DFT results

At the BEEF-vdW level, Cu₂Nb (I4/mmm, No. 139) shows a K_0 of 140 GPa.

At the PBEsol level, HfTaNbC2 (Imm2) (-1% biaxial strain in the (001) plane) shows an average DOS within approximately ±0.2 eV of the Fermi level of 0.288 states/eV per atom, an E_strain of 4.628 meV per atom and an average in-plane stress (tensile positive) of -5.649 GPa.

According to HSE06, Ga₇P₃As₃Sb (R3m, No. 160) has a calculated E_g (direct) of 0.568 eV.

At the WC level, LaCo2GeP (I4mm) shows an average DOS within approximately ±0.2 eV of the Fermi level of 0.621 states/eV per atom, a spin polarization near E_F of 12.65 % and a largest atomic spin magnetic moment of 0.684 Bohr magnetons.